DFT results

r2SCAN ΔSCF on r2SCAN+rVV10 geometries run on am-HfO2 with a surface OH concentration of 6.7 per nm², Cl atom (in Cl3Hf; bonded to Hf; one of 2 alike) of the adsorbed product of the step O-H* + HfCl4 → O-HfCl3* + HCl, at a coverage of 0.84/nm² (remark: its lab check passed, but had no case like this; one small patch, and a learned potential made the glass; the product may have lower forms) finished: EB(Cl 2p3/2) (adsorbate-free surface E_vac = 0, calibrated to one experimental line) = 203.13 eV
RPBE ΔSCF on r2SCAN+rVV10 geometries run on bare RuAl(110), Cl atom (bonded to Ta) of intact adsorbed TaCl5, coverage 1.00 per nm² (remark: its lab check passed, but had no case like this; at best metastable, as a reacted form is lower; a charge-transfer final state, so the main line may lie higher) finished: Cl 2p3/2 core-level binding energy relative to EF (calibrated against one experimental peak) = 197.70 eV
PBEsol ΔSCF on r2SCAN+rVV10 geometries run on clean (0001) surface of cobalt, Cl atom (bonded to Mo) of intact adsorbed MoO2Cl2, at a coverage of 1.19/nm² (remark: its lab check passed, but had no case like this; partly dissociated, with a bond stretched by over 18%; at best metastable, as a reacted form is lower) finished: Cl 2p3/2 core-level binding energy relative to EF (calibrated against one experimental peak) = 198.11 eV
PBEsol ΔSCF on r2SCAN+rVV10 geometries run on bare β-Si3N4 (0001) surface, Cl atom (bonded to Si of the surface; Cl-surface Si 2.05 Å) of the adsorbed product of the step HfCl3* → HfCl2* + Cl* (earlier: HfCl4 dissociates at its bond to Cl), at a coverage of 0.67/nm² (remark: its lab check passed, but had no case like this; the surface is metastable, as it has a lower form; the product may have lower forms) finished: EB(Cl 2p3/2) (adsorbate-free surface E_vac = 0, calibrated to one experimental line) = 204.00 eV